{"formula": "Y2ZnAl2", "sg": "Immm", "xc": "r²SCAN", "hyperbolic bandwidth [eV]": 0.00, "mean imaginary part of the interband dielectric function from 800 to 2500 nm": 28}
{"formula": "SnGa2Sr8", "sg": "C2/m", "xc": "r²SCAN", "bare plasma frequency ωpl [eV]": 1.45, "Fermi-surface rms average of vF [×10⁵ m/s]": 2.83, "resistivity–mean free path product (ρλ) [×10⁻¹⁶ Ω m²]": 71.5, "ωp,min [eV]": 1.28, "ωp,max [eV]": 1.71, "ρλ along the most favorable axis [×10⁻¹⁶ Ω m²]": 55.7}
{"formula": "MnBaGeS4", "sg": "Fdd2", "xc": "r2SCAN+rVV10", "volume per atom [Å³/atom]": 25.7}
{"formula": "HgZnTe2", "sg": "Pmn21", "xc": "r2SCAN+rVV10", "electron effective mass me* along the b direction [m0]": 0.055, "electron effective mass me* along the a direction [m0]": 0.056, "electron effective mass me* along the c direction [m0]": 0.063}
{"formula": "Ru2LaBaGe2", "sg": "P4mm", "xc": "r²SCAN", "intensity reflection coefficient at 450 nm [%]": 38, "intensity reflection coefficient at 550 nm [%]": 42, "intensity reflection coefficient at 633 nm [%]": 44, "intensity reflection coefficient at 650 nm [%]": 44}
{"formula": "Cr2N (dichromium nitride)", "sg": "P2/c", "xc": "r²SCAN", "single-crystal elastic constant C44 [GPa]": 148, "single-crystal elastic constant C55 [GPa]": 66.1, "single-crystal elastic constant C66 [GPa]": 118, "single-crystal elastic constant C15 [GPa]": -11.9, "single-crystal elastic constant C25 [GPa]": -23.7, "single-crystal elastic constant C35 [GPa]": 11.8}
{"formula": "C14H8N2", "sg": "C2/c", "xc": "r2SCAN+rVV10", "N-site Vzz [×10²¹ V/m²]": -7.80, "asymmetry parameter of the electric field gradient at N": 0.14, "magnitude of CQ(N) [MHz]": 3.86, "max. NQR freq. (N) [MHz]": 3.02}
{"formula": "NpY2K3S6", "sg": "C2/m", "xc": "HSE06", "calculated electronic band gap [eV]": 2.04}
{"formula": "Ag4TeSe2", "sg": "P1", "xc": "r²SCAN", "electron effective mass for density of states calculations [m0]": 0.41, "effective density of states in the conduction band at 300 K [cm^-3]": 6.6e+18, "energy distance from the lowest conduction band to the next [eV]": 0.24, "hole effective mass [m0]": 0.94, "hole density-of-states effective mass [m0]": 2.3, "effective density of states at the valence band edge at 300 K [cm^-3]": 8.7e+19}
{"formula": "C36H16F10O2", "sg": "P-1", "xc": "r2SCAN+rVV10 shifted to the HSE06 gap", "refractive index in the long-wavelength limit": 2.02, "electronic contribution to the dielectric constant": 4.06, "refractive index at 589 nm": 2.45, "long-wavelength birefringence": 0.998, "birefringence value (Δn) at λ = 589 nm": 1.861, "direct absorption onset at α = 1 μm⁻¹ [eV]": 2.43}
{"formula": "Ir2PdZn8", "sg": "Immm", "xc": "r²SCAN", "Ir 5d partial density of states at the Fermi level per eV per Ir atom": 0.44, "Pd 4d partial density of states at the Fermi level per eV per Pd atom": 0.15, "Zn 3d partial density of states at the Fermi level per eV per Zn atom": 0.008}
{"formula": "SnRhTm", "sg": "P-62m", "xc": "r²SCAN", "imaginary dielectric function ε2 (interband only) at 0.5 eV": 44, "imaginary dielectric function ε2 (interband only) at 0.75 eV": 27, "imaginary dielectric function ε2 (interband only) at 1 eV": 16, "imaginary dielectric function ε2 (interband only) at 1.25 eV": 15, "imaginary dielectric function ε2 (interband only) at 1.5 eV": 18, "imaginary dielectric function ε2 (interband only) at 2 eV": 14}
{"formula": "Zn4Dy8Ba5O21", "sg": "I4/m", "xc": "r²SCAN", "Zn-site Vzz [×10²¹ V/m²]": 3.73, "asymmetry parameter of the electric field gradient at Zn": 0.30, "magnitude of CQ(Zn) [MHz]": 11.0, "max. NQR freq. (Zn) [MHz]": 3.25}
{"formula": "VWSn", "sg": "I4/mmm", "xc": "r²SCAN", "distance between the nearest vanadium and tungsten atoms [Å]": 2.65, "distance between the nearest vanadium and tin atoms [Å]": 2.82}
{"formula": "In2Rh4MgSc", "sg": "P4/mmm", "xc": "r²SCAN", "Sc 3d partial density of states at the Fermi level per eV per Sc atom": 0.19, "Rh 4d partial density of states at the Fermi level per eV per Rh atom": 0.26, "In 5s partial density of states at the Fermi level per eV per In atom": 0.030, "In 5p partial density of states at the Fermi level per eV per In atom": 0.15}
{"formula": "Al4Pr3Si6", "sg": "P-3m1", "xc": "r²SCAN", "electron occupation of the 5d subshell per praseodymium atom": 2.3, "occupied Pr 5d band center relative to the Fermi level [eV]": -2.69, "electron occupation of the 3p subshell per aluminum atom": 1.9, "occupied Al 3p band center relative to the Fermi level [eV]": -4.83, "electron occupation of the 3p subshell per silicon atom": 3.0, "occupied Si 3p band center relative to the Fermi level [eV]": -3.47}
{"formula": "CuPt3La2As4", "sg": "P-4m2", "xc": "r²SCAN", "imaginary dielectric function ε2 (interband only) at 3 eV": 13, "imaginary dielectric function ε2 (interband only) at 5 eV": 8.5}
{"formula": "θ-Ni2Si", "sg": "P63/mmc", "xc": "r²SCAN", "E_form [eV per atom]": -0.48, "measured": "Ni2Si (Pnma): formation enthalpy -0.486 eV/atom (298 K)"}
{"formula": "Mo2TaSe6", "sg": "C2/m", "xc": "r2SCAN+rVV10", "imaginary dielectric function ε2 (interband only) at 3 eV": 11, "imaginary dielectric function ε2 (interband only) at 5 eV": 11}
{"formula": "Ga2Rh3Ni", "sg": "P4/mmm", "xc": "r²SCAN", "ρλ product along the least favorable axis [×10⁻¹⁶ Ω m²]": 27.3, "spin polarisation of the current [%]": 44}
{"formula": "La5AgAl4", "sg": "P4/mmm", "xc": "r²SCAN", "intensity reflection coefficient at 450 nm [%]": 65, "intensity reflection coefficient at 550 nm [%]": 56, "intensity reflection coefficient at 633 nm [%]": 62, "intensity reflection coefficient at 650 nm [%]": 62}
{"formula": "Al2Sc5Sb", "sg": "I4/mcm", "xc": "r²SCAN", "volume per atom [Å³/atom]": 21.8}
{"formula": "Mg3MnTa2N6", "sg": "C2/m", "xc": "r²SCAN", "volume per atom [Å³/atom]": 10.5}
{"formula": "MnCo2KCl8", "sg": "R-3", "xc": "r²SCAN", "mean Co spin magnetic moment including the spin polarization it induces [μ_B]": 3.24, "mean Mn spin magnetic moment including the spin polarization it induces [μ_B]": 4.48}